Task: estimate the PBEsol on HSE06 geometries result for a Zn–F defect pair (Zn(In)–F(i)) in bixbyite diindium trioxide [Ia-3, #206] (charge -1, spin 1/2, on the In site with 6 O at a mean 2.18 Å, about C1 symmetry, nucleus: In with 1 F at 2.15 Å and 6 O at 2.15 to 2.28 Å, 2.2 Å from the atom with the most spin).
Answer: indium-115 quadrupole coupling constant eQV_zz/h -95.8 MHz and Voronoi spin population of the atom -0.002 electrons